Computed values

Task: estimate the LAK on r2SCAN geometries result for an O atom (bonded to 1 In, 1 Ga and 1 Zn at 1.83 to 2.13 Å) in low-density amorphous InGaZnO4 (5.24 g/cm³) (defect-free, melt-quenched sample 3) (remark: such values missed their lab check; a learned potential made the glass).
Answer: quadrupole coupling C_Q of ¹⁷O 4.29 MHz